Calculated properties

Crystal & Symmetry & System & Functional & Remark & Result & experimental value \\
\hline
Cu1 In1 Pd2 & P4/mmm & +1% (110) biaxial strain & hybrid DFT (HSE06) & - & DOS near E$_{F}$ (about ±0.2 eV) 0.167 states/eV per atom & - \\
N1 V2 Zr1 & Cmmm & - & DFT (r2SCAN) & - & formation enthalpy -0.8 eV atom⁻¹ & - \\
Al1 Nb1 W2 & I4$_{1}$/amd & - & PET-OMat-S (machine-learned potential) & - & mean atomic volume 16 A^3/atom & - \\
Ga1 Na3 & P4/mmm & - & DFT (LDA) & - & DOS near E$_{F}$ (about ±0.2 eV) 0.489 states/eV per atom; average Fermi velocity 6.926 10⁵ m/s & - \\
Cu3 Ni2 Pd4 Sn3 & P3m1 & - & revTPSS & doubtful: it includes the strain energy of another functional's geometry & formation enthalpy -0.3 eV atom⁻¹ & - \\
Ba2 Na2 O2 S4 U1 & P-1 & +3.6% strain applied along the [001] axis & DFT (r2SCAN) & - & directionally averaged hole effective mass (harmonic mean) 1.514 m₀ & - \\
Er1 Ga3 Pt4 Sr2 & P-4m2 & - & SevenNet-l3i5 (machine-learned potential) & - & G$_{H}$ 17.75 GPa; isotropic Young's modulus in the Voigt–Reuss–Hill (VRH) scheme 49.99 GPa; elastic stiffness c11 107.3 GPa; elastic stiffness c12 68.87 GPa; elastic stiffness c13 88.48 GPa; elastic stiffness c33 135.7 GPa & - \\
As1 Ba1 Hf1 O8 P1 & Cm & +1.6% (100) biaxial strain & DFT-PBEsol & doubtful & electron band mass 0.74 m₀ & - \\
Bi1 Th1 & P6$_{3}$/mmc & - & DFT-PBEsol & - & density 10.80 g cm⁻³; average distance from each atom to its closest neighbor 3.241 Å; lattice parameter a 4.461 Å; unit-cell edge length c 7.866 Å; closest interatomic contact involving bismuth 3.241 Å & - \\
Xe & Im-3m & P = 1.5 GPa & QSGW & - & computed electronic band gap 9.9 eV & Xe (fcc, Fm-3m) at ambient pressure: band gap = 9.3 eV \\
Cu2 Nb1 & P6/mmm & - & DFT-PBEsol & - & DOS near E$_{F}$ (about ±0.2 eV) 0.303 states/eV per atom; average Fermi velocity 5.499 10⁵ m/s; G$_{H}$ 90.56 GPa; isotropic Young's modulus in the Voigt–Reuss–Hill (VRH) scheme 233.6 GPa; elastic stiffness c11 331.3 GPa; elastic stiffness c12 119.1 GPa & - \\
Cr1 Mo2 N1 Pd1 & P4/mmm & - & DFT-PBEsol & - & formation enthalpy -0.2 eV atom⁻¹ & - \\
Ti4Ag3 & I4/mmm & - & MACE-MPA-0 (machine-learned potential) & - & G$_{H}$ 38.41 GPa; isotropic Young's modulus in the Voigt–Reuss–Hill (VRH) scheme 103.8 GPa; elastic stiffness c11 193.1 GPa; elastic stiffness c12 57.19 GPa; elastic stiffness c13 100.2 GPa; elastic stiffness c33 141.9 GPa & - \\
Ga5Al3Se7S & P3m1 & at 2 GPa & rev-vdW-DF2 & - & mean atomic volume 23 A^3/atom & - \\
Pb2CdH6 & I4/mmm & - & DFT (r2SCAN) & - & computed electronic band gap 0.0 eV & - \\
Mg4 Pd1 Zn2 & R-3m & - & DFT-PBEsol & - & bulk elastic modulus 56 GPa & - \\
Ge1 Ni6 Sc4 Si1 & P-3m1 & - & hybrid DFT (HSE06) & - & DOS near E$_{F}$ (about ±0.4 eV) 0.343 states/eV per atom & - \\
Cd1 Cr2 Ge1 O6 & R3 & - & DFT-PBEsol & - & G$_{H}$ 85.75 GPa; isotropic Young's modulus in the Voigt–Reuss–Hill (VRH) scheme 225.6 GPa; elastic stiffness c11 341.3 GPa; elastic stiffness c12 169.6 GPa; elastic stiffness c13 139.6 GPa; elastic stiffness c33 273.0 GPa & - \\
Fe1 O6 Sc2 Sr1 & R-3 & - & DFT-PBEsol & - & mean atomic volume 12 A^3/atom & - \\
Cl2 O1 Se1 & P2$_{1}$/m & P = 1 GPa & HSEsol & - & computed E$_{g}$^dir 4.220 eV; median energy of optical transitions 7.288 eV & - \\
Ag2 Cu1 Se4 Sn1 & I-4 & - & DFT-PBEsol & - & mean atomic volume 25 A^3/atom & - \\
Cu1 Pd1 Sn6 & R-3 & - & DFT (r2SCAN) & - & lowest ω$_{opt}$(Γ) (< 0 if imaginary) 41.68 cm^-1 & - \\
BaSi7P10 & P1 & - & LMBJ & - & directionally averaged hole effective mass (harmonic mean) 1.327 m₀ & - \\
Hg1 Se1 & R3m & constrained to the CdSe lattice & B3LYP & doubtful: the k-mesh, or the interpolation on it, may be too coarse & computed electronic band gap 0.4 eV & unstrained Hg1 Se1 (F-43m): band gap = 0.0 eV (zero-gap material) \\